- Pb$_{2}$Se$_{5}$ [P1], (100)-oriented surface, outermost layer Se, subsurface Pb, from the bulk band edges: r2SCAN+rVV10 electron affinity 4.19 eV
- NaRhZrO4 [Imma], Zr vacancy: r2SCAN with HSE06 band edges unpaired electrons (charge -1) 3, unpaired electrons (charge -2) 2, unpaired electrons (charge -3) 1, unpaired electrons (charge -4) 0.00
- Rb3Ac2BiS6 [C2/m], Mg on Ac's site, in the growth that favours it most: r2SCAN+rVV10 with HSE06 band edges (remark: further charges may be stable) formation energy with Fermi level at valence band top (charge +1) 0.43 eV, formation energy with Fermi level at valence band top (charge -1) 2.15 eV
- SrCaAuBi [F-43m], (331) surface, ending in half a plane of Au over Sr, from the bulk band edges: hybrid DFT (HSE06) ionization energy 3.01 eV
- C54 RuAl$_{2}$, silicon atom occupying an aluminum lattice site (Si$_{Al}$), in the growth regime where the defect forms most readily: r2SCAN with HSE06 band edges formation energy with Fermi level at valence band top (charge +1) -0.07 eV, formation energy with Fermi level at valence band top (charge 0) 0.51 eV
- V$_{0.375}$Ti$_{0.625}$O$_{2}$ [Pbca], substitutionally disordered alloy: DFT (r2SCAN) volume 10.6 Å³ per atom
- La$_{4}$CuO$_{7}$ [C2/m], neutral vacancy on the oxygen sublattice (V$_{O}$), 2b lattice site, (x, y, z) = (0, 0.5, 0), O-rich chemical potential limit: DFT (r2SCAN) formation energy 2.61 eV
- CaMn$_{0.25}$V$_{0.75}$O$_{3}$ [Pnma], substitutionally disordered alloy: hybrid DFT (HSE06) calculated band gap 1.99 eV